{"compound": "Al2BeSe4", "space_group": "#121", "method": "r2SCAN+rVV10", "magnetization M [μB/atom]": 0.00}